DFT results

hexagonal TiB₂, pressure: 7.5 GPa / PBE / N(E) within ~0.2 eV of E_F 0.127 states/eV per atom